Calculated properties

1. cubic SnTiBa₂O₆ [No. 225], neutral titanium self-interstitial, calculated in a cell of 40 atoms: r²SCAN (remark: doubtful: the run may have ended in a false, metastable or unconverged electronic or spin state) net spin moment of the cell 2 μB
2. tetragonal Al₂TeSe₄ [No. 87], phosphorus replacing selenium, 1-in-16 replacement: LMBJ net spin moment of the cell 1 μB, largest spin moment on one atom 0.364 μB
3. scheelite-type YVO4 [I41/a], Ni substituting for V, 10% Ni: GAM (remark: doubtful: the cells may be in different spin or electronic states, so their differences needn't come from the stated change) net spin moment of the cell 2.999 μB, largest spin moment on one atom 1.341 μB
4. cubic MnMgRb₂F₆ [No. 225], indium replacing magnesium, 1-in-4 replacement: r²SCAN+rVV10 (remark: doubtful: the run may have ended in a false, metastable or unconverged electronic or spin state) net spin moment of the cell 21 μB
5. trigonal Al₄InBAs₆ [No. 156], titanium replacing indium, 1-in-4 replacement: TM (remark: doubtful: the moment doesn't fit the electron count, so bands are partly filled on this k-mesh) net spin moment of the cell 0.790 μB, largest spin moment on one atom 0.566 μB
6. monoclinic V₂CaO₅ [No. 11], hydrogen replacing oxygen (next to 3 V), 1-in-20 replacement: r²SCAN net spin moment of the cell 1 μB, largest spin moment on one atom 1.066 μB
7. τ-manganese aluminum [No. 123], lutetium replacing manganese, 1-in-16 replacement: GGA-PBEsol (remark: doubtful) net spin moment of the cell 33.42 μB
8. double perovskite ReCoBa₂O₆, cadmium replacing cobalt, 1-in-4 replacement: r²SCAN (remark: not the ground state) net spin moment of the cell 5 μB, largest spin moment on one atom 2.426 μB